{"compound": "a free-standing (101) film of 5 cation layers cut from tetragonal (P42/nmc) HfO2", "system": "indexed on a 3.6 × 3.6 × 5.2 Å cell, with 1 NH3 taken up on each face per 45 Å² cell", "method": "r2SCAN+rVV10", "remark": "not checked against measurements; it may have no barrier to the lower form; only metastable", "⟨q_Bader⟩ of cations in cation layer 1 (surface layer = 1, average of both faces) [e]": 2.64, "⟨q_Bader⟩ of cations in cation layer 2 (surface layer = 1, average of both faces) [e]": 2.67, "⟨q_Bader⟩ of cations in cation layer 3 (surface layer = 1, average of both faces) [e]": 2.67}
{"compound": "polar o-phase (Pca21) ZrO2 (011) film with 8 layers of metal ions and vacuum on both sides", "system": "polar c axis, coverage of 3 H2O per 38 Å² on each face", "method": "r2SCAN+rVV10", "remark": "not checked against measurements", "average cation Bader charge in cation layer 1 (counted from the positive polar surface) [e]": 2.69, "average cation Bader charge in cation layer 2 (counted from the positive polar surface) [e]": 2.68, "average cation Bader charge in cation layer 3 (counted from the positive polar surface) [e]": 2.68, "average cation Bader charge in cation layer 4 (counted from the positive polar surface) [e]": 2.68, "average cation Bader charge in cation layer 5 (counted from the positive polar surface) [e]": 2.68, "average cation Bader charge in cation layer 6 (counted from the positive polar surface) [e]": 2.68}
{"compound": "unsupported ultrathin film of rutile-phase TiO2 (P42/mnm) consisting of 9 cation planes parallel to (001)", "system": "uncovered surfaces", "method": "r2SCAN+rVV10", "remark": "not checked against measurements", "⟨q_Bader⟩ of cations in cation layer 1 (surface layer = 1, average of both faces) [e]": 2.22, "⟨q_Bader⟩ of cations in cation layer 2 (surface layer = 1, average of both faces) [e]": 2.34, "⟨q_Bader⟩ of cations in cation layer 3 (surface layer = 1, average of both faces) [e]": 2.33, "⟨q_Bader⟩ of cations in cation layer 4 (surface layer = 1, average of both faces) [e]": 2.35, "⟨q_Bader⟩ of cations in cation layer 5 (surface layer = 1, average of both faces) [e]": 2.36}
{"compound": "m-Hf0.5Zr0.5O2 (010) slab in vacuum (P21/c, 6 cation layers)", "system": "alternating Hf/Zr layers, NH substituted for O at 1 site(s) per 27 Å² cell on each side", "method": "r2SCAN+rVV10", "remark": "not checked against measurements", "⟨q_Bader⟩ of cations in cation layer 1 (surface layer = 1, average of both faces) [e]": 2.58, "⟨q_Bader⟩ of cations in cation layer 2 (surface layer = 1, average of both faces) [e]": 2.65, "⟨q_Bader⟩ of cations in cation layer 3 (surface layer = 1, average of both faces) [e]": 2.66}
{"compound": "substrate-free (100) film of beta-Ga2O3 (C2/m) made up of 6 cationic layers", "system": "Miller indices based on a 12.2 × 3.0 × 5.8 Å unit cell, relaxed in-plane lattice constants, areas taken before relaxation, unpassivated", "method": "r2SCAN+rVV10", "remark": "not checked against measurements", "⟨q_Bader⟩ of cations in cation layer 1 (surface layer = 1, average of both faces) [e]": 1.93, "⟨q_Bader⟩ of cations in cation layer 2 (surface layer = 1, average of both faces) [e]": 1.96, "⟨q_Bader⟩ of cations in cation layer 3 (surface layer = 1, average of both faces) [e]": 1.96}
{"compound": "unsupported ultrathin film of rutile-phase SnO2 (P42/mnm) consisting of 4 cation planes parallel to (110)", "system": "under -2% biaxial strain, clean surfaces", "method": "r2SCAN+rVV10", "remark": "not checked against measurements", "⟨q_Bader⟩ of cations in cation layer 1 (surface layer = 1, average of both faces) [e]": 2.54, "⟨q_Bader⟩ of cations in cation layer 2 (surface layer = 1, average of both faces) [e]": 2.61}